Calculated properties

Crystal; Symmetry; Functional; Result
RbBiCrCl₆; #5; r2SCAN+U+rVV10; "abs(m_spin) on Cr (SOC) 3.45 Bohr magnetons; net spin magnetic moment including spin–orbit interaction 3.99 μB per formula unit"
CsNa₂Pu₂Br₇; #139; r2SCAN+rVV10; "abs(m_spin) on Pu (SOC) 5.29 Bohr magnetons; net spin magnetic moment including spin–orbit interaction 11.72 μB per formula unit"
NiPtHfO6; P42nm; r2SCAN+U; "abs(m_spin) on Ni (SOC) 1.57 Bohr magnetons; abs(m_spin) on Pt (SOC) 0.36 Bohr magnetons"
MnAu₃Zn₄; #139; r²SCAN; "abs(m_spin) on Mn (SOC) 4.02 Bohr magnetons; net spin magnetic moment including spin–orbit interaction 4.14 μB per formula unit"
Ag₂MnI₄; #111; r2SCAN+U+rVV10; abs(m_spin) on Mn (SOC) 4.52 Bohr magnetons
PdPt₇Cu₄; #164; r²SCAN; "abs(m_spin) on Pd (SOC) 0.23 Bohr magnetons; net spin magnetic moment including spin–orbit interaction 0.36 μB per formula unit"
Eu2Ta2O7Cl2; C2/m; r²SCAN; "abs(m_spin) on Eu (SOC) 5.97 Bohr magnetons; net spin magnetic moment including spin–orbit interaction 11.95 μB per formula unit"
Hf3Fe7Co2; R-3m; r²SCAN; "abs(m_spin) on Co (SOC) 1.74 Bohr magnetons; net spin magnetic moment including spin–orbit interaction 17.29 μB per formula unit"
Yb2TeO6; P321; r²SCAN; "abs(m_spin) on Yb (SOC) 0.86 Bohr magnetons; net spin magnetic moment including spin–orbit interaction 1.83 μB per formula unit"
Ba₃SrPt₂O₉; #164; r²SCAN; "abs(m_spin) on Pt (SOC) 0.00 Bohr magnetons; abs(m_spin) on O (SOC) 0.00 Bohr magnetons; net spin magnetic moment including spin–orbit interaction 0.00 μB per formula unit"
Tl3MgPu2S6; C2/m; r2SCAN+rVV10; "abs(m_spin) on Pu (SOC) 4.19 Bohr magnetons; net spin magnetic moment including spin–orbit interaction 8.70 μB per formula unit"
WCr₈; #139; r²SCAN; abs(m_spin) on W (SOC) 0.83 Bohr magnetons